## WSF4 → WF4 + S (gas phase)
PBE0-D3(BJ)//ωB97X-D3(BJ) results
remark: not checked against measurements
bond dissociation energy at 0 K: 5.01 eV